An O atom (bonded to 3 Ga; 3.29 Å from the defect) (the higher in coupling of 2 such) at interstitial H (charge -1; as a hydroxyl; nearest metals Ga at 2.2 Å, Ga at 2.7 Å, Ga at 3.0 Å, Ga at 3.2 Å and Ga at 3.3 Å) in amorphous Ga2O3 was studied in LAK on r²SCAN geometries (remark: such values missed their lab check; a learned potential made the glass; metals trap two of the electrons, and in HSE06 such forms are almost never as stable as charge +1; includes a lasting rearrangement of the glass), where its nuclear quadrupole coupling constant C_Q of ¹⁷O equals 6.22 MHz.
Within LAK on r²SCAN geometries, an O atom (bonded to 2 In, 1 Ga and 1 Zn; 2.57 Å from the defect) at an O vacancy holding one H (charge -1; as H on metal; the missing O was bonded to 1 Ga and 2 Zn; nearest metals In at 1.6 Å, In at 1.8 Å, Zn at 1.9 Å, Zn at 3.5 Å and In at 3.6 Å) in amorphous indium gallium zinc oxide with an atomic ratio of In:Ga:Zn = 5:1:3 (remark: such values missed their lab check; a learned potential made the glass; it may ionize in a larger cell; metals trap two of the electrons, and in HSE06 such forms are almost never as stable as charge +1) is found to have a nuclear quadrupole coupling constant C_Q of ¹⁷O of 2.22 MHz.
An O atom (bonded to 1 In and 2 Zn; 3.04 Å from the defect) at interstitial H (charge -1; as H on metal; nearest metals Zn at 1.7 Å, In at 2.0 Å, Zn at 2.7 Å, In at 2.8 Å and In at 3.2 Å) in amorphous In-Zn-O with In:Zn = 2:1 was studied in HSE06 on r²SCAN geometries (remark: such values missed their lab check; a learned potential made the glass; usually not the lowest form at this charge), where its nuclear quadrupole coupling constant C_Q of ¹⁷O equals -5.04 MHz.
An O atom (bonded to 1 In and 2 Ga; 1.79 Å from the defect) at interstitial H (charge +1; as a hydroxyl; nearest metals In at 2.4 Å, Zn at 2.5 Å, Zn at 2.6 Å, In at 2.6 Å and Ga at 2.7 Å) in amorphous InGaZnO4 was studied in r2SCAN meta-GGA (remark: such values missed their lab check; a learned potential made the glass), where its nuclear quadrupole coupling constant C_Q of ¹⁷O equals 5.56 MHz and its EFG tensor asymmetry equals 0.22.
Within r2SCAN meta-GGA, an O atom (bonded to 3 In; 3.07 Å from the defect) (the lower in coupling of 2 such) at an O vacancy holding one H (charge +1; as H on metal; the missing O was bonded to 4 In; nearest metals In at 1.9 Å, In at 2.2 Å, In at 2.3 Å, In at 2.5 Å and In at 3.7 Å) in amorphous form of In$_2$O$_3$ (remark: such values missed their lab check; a learned potential made the glass) is found to have a nuclear quadrupole coupling constant C_Q of ¹⁷O of 3.81 MHz and an EFG tensor asymmetry of 0.27.
An O atom (bonded to 3 In; to 4 In without the defect; 2.40 Å from the defect) at an O vacancy (charge +2; the missing O was bonded to 3 In and 1 Ga; nearest metals In at 2.4 Å, In at 2.4 Å, In at 2.7 Å, Ga at 3.0 Å and Ga at 3.5 Å) in amorphous In-Ga-O with In:Ga = 3:1 was studied in r2SCAN meta-GGA (remark: such values missed their lab check; a learned potential made the glass; includes a lasting rearrangement of the glass), where its nuclear quadrupole coupling constant C_Q of ¹⁷O equals 5.49 MHz and its EFG tensor asymmetry equals 0.54.
Within r2SCAN meta-GGA, an O atom (bonded to 4 In; to 3 In without the defect; 2.57 Å from the defect) at interstitial H (charge -1; as H on metal; nearest metals In at 1.8 Å, Ga at 1.8 Å, In at 3.1 Å, Ga at 3.1 Å and In at 3.4 Å) in amorphous In-Ga-Zn oxide (In:Ga:Zn = 3:1:1) (remark: such values missed their lab check; a learned potential made the glass; usually not the lowest form at this charge) is found to have a nuclear quadrupole coupling constant C_Q of ¹⁷O of 4.15 MHz and an EFG tensor asymmetry of 0.72.
Within HSE06 on r²SCAN geometries, an O atom (bonded to 1 Ga and 2 Zn; 3.25 Å from the defect) at an O vacancy (charge 0; the missing O was bonded to 1 In and 2 Zn; nearest metals Zn at 1.6 Å, Zn at 1.7 Å, In at 1.9 Å, Zn at 3.0 Å and Zn at 3.0 Å) in amorphous In-Ga-Zn oxide (In:Ga:Zn = 1:3:6) (remark: such values missed their lab check; a learned potential made the glass) is found to have a nuclear quadrupole coupling constant C_Q of ¹⁷O of 6.12 MHz.
An O atom (neighbours Ga at 1.83 Å (which has 4 O), Ga at 1.88 Å (4 O), Ga at 1.92 Å (5 O); 2.4 Å from the defect) at an O vacancy (charge 0; the missing O was bonded to 2 In and 2 Ga; nearest metals In at 1.9 Å, Ga at 2.2 Å, In at 2.3 Å, Ga at 2.4 Å and In at 2.9 Å) in amorphous indium gallium zinc oxide with an atomic ratio of In:Ga:Zn = 3:2:1 was studied in r2SCAN meta-GGA (remark: such values missed their lab check; a learned potential made the glass), where its nuclear quadrupole coupling constant C_Q of ¹⁷O equals 5.62 MHz and its EFG tensor asymmetry equals 0.49.
An O atom (bonded to 4 In; 3.17 Å from the defect) at an O vacancy (charge +2; the missing O was bonded to 3 In; nearest metals In at 2.1 Å, In at 2.3 Å, In at 2.5 Å, In at 2.9 Å and In at 3.4 Å) in amorphous indium gallium zinc oxide with an atomic ratio of In:Ga:Zn = 10:1:1 was studied in r2SCAN meta-GGA (remark: such values missed their lab check; a learned potential made the glass), where its nuclear quadrupole coupling constant C_Q of ¹⁷O equals 3.66 MHz and its EFG tensor asymmetry equals 0.19.
Within r2SCAN meta-GGA, an O atom (bonded to 1 Ga and 3 Zn; 2.54 Å from the defect) at interstitial H (charge +1; as a hydroxyl; nearest metals Ga at 2.5 Å, Zn at 2.6 Å, Zn at 2.6 Å, Ga at 2.7 Å and In at 2.7 Å) in amorphous indium gallium zinc oxide with an atomic ratio of In:Ga:Zn = 1:1:2 (remark: such values missed their lab check; a learned potential made the glass) is found to have a nuclear quadrupole coupling constant C_Q of ¹⁷O of -1.25 MHz and an EFG tensor asymmetry of 0.73.
Within LAK on r²SCAN geometries, an O atom (bonded to 2 In and 1 Ga; 2.65 Å from the defect) at an O vacancy holding one H (charge +1; as H on metal; the missing O was bonded to 3 In and 1 Ga; nearest metals In at 2.1 Å, Ga at 2.1 Å, In at 2.4 Å, In at 2.6 Å and In at 3.3 Å) in amorphous In-Ga oxide (In:Ga = 2:1) (remark: such values missed their lab check; a learned potential made the glass) is found to have a nuclear quadrupole coupling constant C_Q of ¹⁷O of 3.36 MHz.
Within HSE06 on r²SCAN geometries, an O atom (bonded to 1 In, 2 Ga and 1 Zn; to 1 In and 3 Ga without the defect; 2.59 Å from the defect) at an O vacancy holding one H (charge -1; as H on metal; the missing O was bonded to 1 In, 2 Ga and 1 Zn; nearest metals Zn at 1.5 Å, Ga at 1.8 Å, Ga at 2.1 Å, Zn at 2.6 Å and In at 3.6 Å) in amorphous indium gallium zinc oxide with an atomic ratio of In:Ga:Zn = 2:3:1 (remark: such values missed their lab check; a learned potential made the glass; metals trap two of the electrons, and in HSE06 such forms are almost never as stable as charge +1; the sign means little, as η is near 1) is found to have a nuclear quadrupole coupling constant C_Q of ¹⁷O of 4.62 MHz.
An O atom (bonded to 2 In, 1 Ga and 1 Zn; to 1 In, 1 Ga and 1 Zn without the defect; 2.92 Å from the defect) at interstitial H (charge +1; as a hydroxyl; nearest metals Zn at 2.3 Å, In at 2.6 Å, In at 2.6 Å, Zn at 2.6 Å and In at 3.0 Å) in amorphous indium gallium zinc oxide with an atomic ratio of In:Ga:Zn = 4:2:3 was studied in HSE06 on r²SCAN geometries (remark: such values missed their lab check; a learned potential made the glass; the structure isn't a minimum in HSE06; includes a lasting rearrangement of the glass), where its nuclear quadrupole coupling constant C_Q of ¹⁷O equals 1.99 MHz.
Within LAK on r²SCAN geometries, an O atom (bonded to 3 In and 1 Zn; 3.22 Å from the defect) at an O vacancy holding one H (charge +1; as H on metal; the missing O was bonded to 2 In, 1 Ga and 1 Zn; nearest metals In at 2.1 Å, Ga at 2.1 Å, In at 2.2 Å, Zn at 2.4 Å and Zn at 3.4 Å) in amorphous indium gallium zinc oxide with an atomic ratio of In:Ga:Zn = 4:1:1 (remark: such values missed their lab check; a learned potential made the glass) is found to have a nuclear quadrupole coupling constant C_Q of ¹⁷O of -3.24 MHz.
An O atom (bonded to 1 In, 1 Ga and 2 Zn at 1.81 to 2.44 Å) in amorphous indium gallium zinc oxide with an atomic ratio of In:Ga:Zn = 2:2:1 (pristine structure from quench run 6) was studied in r²SCAN with semicore states (remark: such values missed their lab check; a learned potential made the glass), where its nuclear quadrupole coupling constant C_Q of ¹⁷O equals 2.94 MHz.